{"compound": "trigonal lead germanide PbGe3", "space_group": "P3m1", "method": "r2SCAN", "formation energy from the elements [eV/atom]": 0.14}
{"compound": "AlB2-type manganese diboride", "system": "[1-100], [0001] shear strain component = +3.38%", "method": "MACE-MPA-0 (machine-learned potential)", "strain energy per atom [meV per atom]": 4.883, "shearing stress (τ) [GPa]": 6.466}
{"compound": "hexagonal intermetallic Ti6RuGa2", "space_group": "P-62m", "method": "MACE-MPA-0 (machine-learned potential)", "remark": "without LO-TO splitting", "highest optical phonon frequency at Γ [1/cm]": 225}
{"compound": "trigonal indium gallium aluminum antimonide In2Ga3Al3Sb8", "space_group": "P3m1", "method": "HSE06", "computed lowest direct band-gap energy E_dir [eV]": 0.635, "directionally averaged hole effective mass (harmonic mean) [m₀]": 0.142}
{"compound": "Zr6Zn7", "space_group": "R-3m", "method": "r2SCAN", "formation energy from the elements [eV/atom]": -0.30}
{"compound": "orthorhombic KAlSeTe", "space_group": "P2221", "method": "r2SCAN", "formation energy from the elements [eV/atom]": -1.11}
{"compound": "tetragonal intermetallic Cr2NiAu", "space_group": "P4/mmm", "system": "+2.4% strain applied along the [110] axis", "method": "vdW-DF", "computed electronic band gap [eV]": 0.00}
{"compound": "monoclinic C5H5BO4", "space_group": "P21/c", "system": "ε_biax = -2.4% in the (001) plane", "method": "TM", "computed lowest direct band-gap energy E_dir [eV]": 2.610}
{"compound": "orthorhombic titanium zirconium carbide TiZr2C2", "space_group": "Immm", "system": "in the unit cell of HfZr2C2", "method": "PBEsol", "electronic density of states near the Fermi level (within about 0.2 eV) [states/eV per atom]": 0.543, "G_Hill [GPa]": 95.56, "Young's modulus (Voigt–Reuss–Hill average) [GPa]": 230.0, "Voigt-Reuss-Hill Poisson ratio ν_VRH": 0.204, "longitudinal wave velocity of the polycrystalline aggregate [km s⁻¹]": 6.761, "transverse elastic wave velocity in the polycrystal [km s⁻¹]": 4.125}
{"compound": "orthorhombic germanium monoselenide", "space_group": "Pmma", "method": "HSE06", "computed electronic band gap [eV]": 0.00, "experiment": "GeSe (Pnma): band gap 1.08 eV (indirect)"}
{"compound": "tetragonal magnesium platinum phosphide MgPt5P", "space_group": "P4/mmm", "method": "SevenNet-l3i5 (machine-learned potential)", "mean atomic volume [Å3/atom]": 15.6}
{"compound": "monoclinic hafnium tantalum titanium oxide HfTaTi2O8", "space_group": "C2/m", "method": "MGGAC", "computed electronic band gap [eV]": 0.00}
{"compound": "monoclinic Hf2VS2Se4", "space_group": "Cm", "system": "ε_biax = +2% in the (001) plane", "method": "HSE06+D3(BJ)", "total magnetic moment per atom [μB/atom]": 0.11}
{"compound": "trigonal BaGe2Te3", "space_group": "P-3m1", "system": "in the unit cell of BaSn2Te3", "method": "PBEsol", "computed electronic band gap [eV]": 0.83}
{"compound": "orthorhombic intermetallic AuCuZn2", "space_group": "Pmmn", "system": "ε_biax = -1.6% in the (001) plane", "method": "PBEsol", "lowest ω_opt(Γ) (< 0 if imaginary) [1/cm]": 63.69}
{"compound": "monoclinic yttrium chromium carbide Y2Cr2C3", "space_group": "C2/m", "system": "ε_biax = -2% in the (001) plane", "method": "HSE06", "computed electronic band gap [eV]": 0.00}